Simulation summary

rocksalt InSe(110) surface, 4.2 Å slab
functional: PET-OMat-S (machine-learned potential)
surface energy: 0.23 J/m2

Al₂NP(11-20) surface (R-3m), 4.7 Å slab
functional: r2SCAN
remark: doubtful: it includes the strain energy of another functional's geometry
surface energy: 1.09 J/m2

AlMnNiSi(110) surface (F-43m), 8.0 Å slab
functional: PBEsol
remark: doubtful: it includes the strain energy of another functional's geometry
surface energy: 1.64 J/m2

beta-Ga₂Se₃(010) surface, 11.7 Å slab
functional: PBE+D3(BJ)
surface energy: 0.54 J/m2

CoIrSi₂(001) surface (P2₁), 13.7 Å slab
functional: PBE
remark: doubtful: it includes the strain energy of another functional's geometry
surface energy: 1.46 J/m2

WMo2Si6 (C222), (001) surface, 19.8 Å film
functional: PBEsol
surface energy: 2.21 J/m2

monoclinic Ga₂O₃(100) surface, 18.2 Å slab
functional: PBE
surface energy: 0.46 J/m2

CNa(110) surface (I4₁/acd), 9.5 Å slab
functional: PBE
remark: doubtful: it includes the strain energy of another functional's geometry
surface energy: 0.43 J/m2

W2MoGe2Si4 (Imm2), (010) surface, 4.9 Å film
functional: SevenNet-l3i5 (machine-learned potential)
surface energy: 2.02 J/m2

MnBi (P63/mmc), (10-10) surface, 3.7 Å film
functional: PET-OMat-S (machine-learned potential)
surface energy: 0.61 J/m2

α-cristobalite O₂Si(001) surface, 7.0 Å slab
functional: PBE+D3
remark: doubtful: it includes the strain energy of another functional's geometry
surface energy: 2.03 J/m2
expt.: O2Si (phase not stated): mean surface energy = 0.3 J/m²

InSb-I(110) surface, 6.9 Å slab
functional: PBEsol
surface energy: 0.46 J/m2

wolframite-type InO₄Ta(010) surface, 5.8 Å slab
functional: PBEsol
surface energy: 0.85 J/m2

TaTiW₂(010) surface (Cmm2), 9.0 Å slab
functional: LDA
surface energy: 2.93 J/m2

rocksalt FK(110) surface, 7.5 Å slab
functional: PBEsol
surface energy: 0.42 J/m2

CoMn(10-10) surface (R-3m), 5.6 Å slab
functional: PBEsol
remark: doubtful
surface energy: 3.56 J/m2

HgY(110) surface (Pm-3m), 7.8 Å slab
functional: PBEsol
surface energy: 1.03 J/m2

NbMo2 (P-3m1), (0001) surface, 8.4 Å film
functional: PET-OMAD-S (machine-learned potential)
surface energy: 3.25 J/m2

InLiTe₂(11-20) surface (P3m1), 6.9 Å slab
functional: PET-OMat-S+D3(BJ) (machine-learned potential)
surface energy: 0.38 J/m2

Ag₂GeO₃(100) surface (Pmmn), 9.1 Å slab
functional: PBEsol
surface energy: 0.63 J/m2

FLuO(0001) surface (R-3m), 18.6 Å slab
functional: LDA
surface energy: 1.30 J/m2

fcc Ru(001) surface, 7.5 Å slab
functional: LDA
surface energy: 3.52 J/m2

GeIrPd(100) surface (P4/nmm), 3.9 Å slab
functional: PBE
surface energy: 1.40 J/m2

NiCu3 (R-3m), (11-20) surface, 3.7 Å film
functional: SevenNet-0 (machine-learned potential)
surface energy: 1.71 J/m2